{"compound": "ferroelectric Pca2_1 Hf0.5Zr0.5O2(001) film sandwiched between O-terminated IrO2(100) electrodes under short-circuit conditions", "system": "6 cation planes thick, ordered alloy, rutile IrO2 strained to fit the film, abrupt single-domain model, polarization counted from cubic fluorite, polarity named as it started, at the interface that the polarization points away from", "method": "r2SCAN+rVV10", "remark": "not checked against measurements; the film distorted out of its phase; the film reconstructed here", "areal density of Hf(film)–Ir(electrode) contacts [per nm²]": 6.3, "closest Hf(film)···Ir(electrode) contact [Å]": 3.02, "average Hf(film)–Ir(electrode) contact distance [Å]": 3.19}